a-Al₂O₃/a-In₃GaZn₂O₈ stack, In atom (bonded to 4 O at 1.99 to 2.23 Å; 2.6 Å from the defect's centre; 7.2 Å into the amorphous In3GaZn2O8 from the other interface) at an O vacancy (charge +2; 5.2 Å into the amorphous In3GaZn2O8 from the interface) in a stack by HSE06 (remark: one small model of the interface; includes a wider rearrangement of the stack) => ground-state IAO charge of In 1.15 e
amorphous SiO2 on amorphous InGaZnO4 (model 2), In atom (bonded to 4 O at 2.04 to 2.11 Å; 1.4 Å from the defect's centre; at the interface) at an O vacancy with added 2 H (charge +2; 1.1 Å into the amorphous SiO2 from the interface) in a stack by HSE06 (remark: one small model of the interface) => ground-state IAO charge of In 1.24 e
a-HfO₂/a-In₂O₃ stack, In atom (bonded to 5 O at 2.06 to 2.19 Å; 3.3 Å from the defect's centre; 1.3 Å into the amorphous In2O3 from the interface) at an O vacancy with 2 La in place of 2 Hf beside it (charge 0; 1.6 Å into the amorphous HfO2 from the interface) in a stack by HSE06 (remark: one small model of the interface; includes a wider rearrangement of the stack) => ground-state IAO charge of In 1.20 e
amorphous HfO2 on amorphous InGaZnO4, In atom (bonded to 5 O at 2.03 to 2.26 Å; 3.2 Å from the defect's centre; 0.2 Å into the amorphous InGaZnO4 from the interface) at an O vacancy (charge +2; 1.9 Å into the amorphous HfO2 from the interface) in a stack by HSE06 (remark: one small model of the interface; includes a wider rearrangement of the stack; atoms move off their sites; the defect has rebonded away from its first site) => ground-state IAO charge of In 1.20 e